Calculated properties

We ran transition-state theory on optB88-vdW//r²SCAN+rVV10 on the reaction O-H* + Ru(EtCp)2 → O-Ru(EtCp)* + EtCpH (Ru(EtCp)2 = bis(ethylcyclopentadienyl)ruthenium) at a full inhibitor layer of aniline (bound by aniline + OH* → C6H6N* + H2O; 2.7 per nm²), less one molecule per cell, on a-TiO2 slab with 4.1 surface OH per nm² (1.46 nm² cell, gas at 10 Pa) (remark: not checked against measurements; an unconfirmed saddle; one patch of a glass that a learned potential made; with estimated vibrations) and found that its E_a(from adsorbed state, 250 °C) in the Arrhenius rate law is 1.69 eV, its log10 of the rate constant from the adsorbed state in s⁻¹ at 250 °C is -2.2, its log10(k_−1/s⁻¹) for the reverse step at 250 °C is 3.8 and its log10 of the reaction probability per impingement at T = 250 °C is -8.1.
We ran transition-state theory on ωB97M-V//r²SCAN+rVV10 on the reaction O-H* + Hf(NMe2)4 → O-Hf(NMe2)3* + HNMe2 (Hf(NMe2)4 = tetrakis(dimethylamido)hafnium) at a full inhibitor layer of chlorotrimethylsilane (bound by SiMe3Cl + H* → SiC3H9* + HCl; 2.5 per nm²) on a-HfO2 slab with 6.7 surface OH per nm² (1.19 nm² cell, gas at 10 Pa) (remark: not checked against measurements; a surface atom is drawn up, over an unknown barrier; from a constrained structure, not a true saddle; one patch of a glass that a learned potential made; the true top may be higher; with estimated vibrations) and found that its E_a(from adsorbed state, 250 °C) in the Arrhenius rate law is 1.70 eV, its log10 of the rate constant from the adsorbed state in s⁻¹ at 250 °C is -6.5, its log10(k_−1/s⁻¹) for the reverse step at 250 °C is 3.0 and its log10 of the reaction probability per impingement at T = 250 °C is -16.4.
We ran transition-state theory on ωB97M-V//r²SCAN+rVV10 on the reaction O-H* + SiH2I2 → O-SiH2I* + HI on amorphous SiO2 with 4.1 OH per nm² (1.45 nm² cell, gas at 10 Pa) (remark: r2SCAN+rVV10 missed its lab check on sticking probabilities; one patch of a glass that a learned potential made; the slab has a lower form) and found that its E_a(from adsorbed state, 250 °C) in the Arrhenius rate law is 0.94 eV, its log10 of the rate constant from the adsorbed state in s⁻¹ at 250 °C is 2.6, its log10(k_−1/s⁻¹) for the reverse step at 250 °C is 2.5 and its log10 of the reaction probability per impingement at T = 250 °C is -8.0.
We ran transition-state theory on optB88-vdW//r²SCAN+rVV10 on the reaction EtOH → OEt* + H* (by O-H scission, with the H going to the surface's N; EtOH = ethanol) on bare TiN(100) slab (1.16 nm² cell, gas at 10 Pa) (remark: r2SCAN+rVV10 missed its lab check on sticking probabilities) and found that its E_a(from adsorbed state, 250 °C) in the Arrhenius rate law is 0.25 eV, its log10 of the rate constant from the adsorbed state in s⁻¹ at 250 °C is 10.2, its log10(k_−1/s⁻¹) for the reverse step at 250 °C is 10.6 and its log10 of the gross forward rate per site in s⁻¹ at 250 °C, not corrected for the reverse reaction is 4.5.
When the reaction Hf(NMe2)4 → C8H23HfN4* + H* (by C-H scission; Hf(NMe2)4 = tetrakis(dimethylamido)hafnium) at a full inhibitor layer of pyridine (bound by pyridine → pyridine*; 2.5 per nm²) on bare Ru(0001) (1.57 nm² cell, gas at 10 Pa) is calculated with transition-state theory on rev-vdW-DF2//r²SCAN+rVV10 (remark: not checked against measurements; an unconfirmed saddle; the inhibitors move aside, over an unknown barrier; with estimated vibrations), the E_a(from adsorbed state, 250 °C) in the Arrhenius rate law is 0.94 eV, the log10 of the rate constant from the adsorbed state in s⁻¹ at 250 °C is -0.5, the log10(k_−1/s⁻¹) for the reverse step at 250 °C is 9.7 and the log10 of the reaction probability per impingement at T = 250 °C is -13.2.
We ran transition-state theory on rev-vdW-DF2//r²SCAN+rVV10 on the reaction Hf(NMe2)4 → C8H23HfN4* + H* (by C-H scission; Hf(NMe2)4 = tetrakis(dimethylamido)hafnium) at a full inhibitor layer of bis(dimethylamino)dimethylsilane (bound by SiMe2(NMe2)2 → SiC6H17N2* + ½ H2; 2.0 per nm²) on Mo(110) (clean surface) (1.54 nm² cell, gas at 10 Pa) (remark: not checked against measurements; an unconfirmed saddle; the inhibitors move aside, over an unknown barrier; with estimated vibrations) and found that its E_a(from adsorbed state, 250 °C) in the Arrhenius rate law is 1.51 eV, its log10 of the rate constant from the adsorbed state in s⁻¹ at 250 °C is -5.4 and its log10 of the reaction probability per impingement at T = 250 °C is -20.2.
We ran transition-state theory on optB88-vdW//r²SCAN+rVV10 on the reaction [C5H9O2]* + Ru(tmm)(CO)3 → [C5H9O2]Ru(tmm)(CO)2* + CO (Ru(tmm)(CO)3 = tricarbonyl(trimethylenemethane)ruthenium) at a full inhibitor layer of pivalic acid (bound by tBuCOOH + NH2* → C5H9O2* + NH3; 3.4 per nm²), less one molecule per cell, on amorphous Si3N4 with 4.3 NH2 and 4.3 NH per nm² (1.16 nm² cell, gas at 10 Pa) (remark: not checked against measurements; its edge-sharing tetrahedra may be unusually reactive; one patch of a glass that a learned potential made; the slab has a lower form; with estimated vibrations) and found that its E_a(from adsorbed state, 250 °C) in the Arrhenius rate law is 1.80 eV, its log10 of the rate constant from the adsorbed state in s⁻¹ at 250 °C is -3.9, its log10(k_−1/s⁻¹) for the reverse step at 250 °C is 10.4 and its log10 of the reaction probability per impingement at T = 250 °C is -13.2.
When the reaction Hf(NMe2)4 → C8H23HfN4* + H* (by C-H scission; Hf(NMe2)4 = tetrakis(dimethylamido)hafnium) at a full inhibitor layer of bis(dimethylamino)dimethylsilane (bound by SiMe2(NMe2)2 → SiC4H12N* + C2H6N*; 1.3 per nm²), less one molecule per cell, on bare W(110) (1.48 nm² cell, gas at 10 Pa) is calculated with transition-state theory on rev-vdW-DF2//r²SCAN+rVV10 (remark: not checked against measurements; with estimated vibrations), the E_a(from adsorbed state, 250 °C) in the Arrhenius rate law is 0.35 eV, the log10 of the rate constant from the adsorbed state in s⁻¹ at 250 °C is 9.8, the log10(k_−1/s⁻¹) for the reverse step at 250 °C is 4.9 and the log10 of the reaction probability per impingement at T = 250 °C is 0.0.
When the reaction O-[C3H9Si]* + MoF6 → O-MoF5* + [C3H9Si]F at a full inhibitor layer of (dimethylamino)trimethylsilane (bound by SiMe3(NMe2) + H* → SiC3H9* + C2H7N; 2.7 per nm²) on a-Al2O3 slab with 7.2 surface OH per nm² (1.11 nm² cell, gas at 10 Pa) is calculated with transition-state theory on optB88-vdW//r²SCAN+rVV10 (remark: not checked against measurements; one patch of a glass that a learned potential made; the slab has a lower form; with estimated vibrations), the E_a(from adsorbed state, 400 °C) in the Arrhenius rate law is 1.11 eV, the log10 of the rate constant from the adsorbed state in s⁻¹ at 400 °C is 2.0, the log10(k_−1/s⁻¹) for the reverse step at 400 °C is 0.8 and the log10 of the reaction probability per impingement at T = 400 °C is -9.7.
When the reaction Si(nPr)(OMe)3 → C6H15O3Si* + H* (by C-H scission; Si(nPr)(OMe)3 = trimethoxy(propyl)silane) on bare Cu(111) (1.48 nm² cell, gas at 10 Pa) is calculated with transition-state theory on r²SCAN+rVV10 (remark: this method missed its lab check on sticking probabilities; with estimated vibrations), the E_a(from adsorbed state, 250 °C) in the Arrhenius rate law is 1.20 eV, the log10 of the attempt frequency for reaction from the adsorbed state in s⁻¹ at 250 °C is 12.2, the log10 of the rate constant from the adsorbed state in s⁻¹ at 250 °C is 0.6, the log10(k_−1/s⁻¹) for the reverse step at 250 °C is 5.9 and the log10 of the reaction probability per impingement at T = 250 °C is -6.5.
When the reaction PH3 → PH2* + H* on clean Si0.5Ge0.5(100)-p(2×2) with buckled dimers (1.22 nm² cell, gas at 10 Pa) is calculated with transition-state theory on HSE06-D3(BJ)//r²SCAN+rVV10 (remark: r2SCAN+rVV10 missed its lab check on sticking probabilities; a lower path may exist; one random arrangement of the alloy), the E_a(from adsorbed state, 250 °C) in the Arrhenius rate law is 0.52 eV, the log10 of the rate constant from the adsorbed state in s⁻¹ at 250 °C is 7.5, the log10(k_−1/s⁻¹) for the reverse step at 250 °C is 3.9 and the log10 of the gross forward rate per site in s⁻¹ at 250 °C, not corrected for the reverse reaction is 4.6.